At the DD-PBE0 on HSE06 geometries level, substitutional In on the Ga site complexed with substitutional Ca on the Ga site in gallium nitride (charge 0, spin 1/2, about C1 symmetry, nucleus: In with 4 N at 2.07 to 2.12 Å, part of the defect, 4.89 Å from the atom with the most spin) shows a C_Q(¹¹⁵In) of -92.0 MHz and a site spin magnetisation (Voronoi-cell integration) of 0.000 electrons.

At the HSE06 level, In on Ga's site next to Mg on Ga's site in β-Ga2O3 (space group C2/m) (charge 0, spin 1/2, on the Ga site with 6 O at a mean 2.00 Å and the Ga site with 6 O at a mean 2.00 Å, about C1 symmetry, nucleus: In with 6 O at 2.08 to 2.20 Å, part of the defect, 4.8 Å from the atom with the most spin) shows a C_Q(¹¹⁵In) of 130 MHz, a quadrupolar asymmetry parameter η_Q of 0.14 and a site spin magnetisation (Voronoi-cell integration) of 0.000 electrons.

According to DD-PBE0 on HSE06 geometries, interstitial F complexed with substitutional Mo on the In site in c-indium oxide (charge 0, spin 1, on the In site with 6 O at a mean 2.19 Å, about C1 symmetry, nucleus: In with 6 O at 2.13 to 2.25 Å, 3.34 Å from the atom with the most spin) has a C_Q(¹¹⁵In) of 153 MHz and a site spin magnetisation (Voronoi-cell integration) of 0.011 electrons.

According to PBEsol on HSE06 geometries, substitutional In on the Hf site complexed with substitutional F on the O site in monoclinic hafnium oxide (charge +1, spin 1/2, on the O site with 3 Hf at a mean 2.08 Å, about C1 symmetry, nucleus: In with 6 O at 2.09 to 2.31 Å and 1 F at 2.38 Å, part of the defect, 2.2 Å from the atom with the most spin) has a C_Q(¹¹⁵In) of 117 MHz and a site spin magnetisation (Voronoi-cell integration) of -0.003 electrons.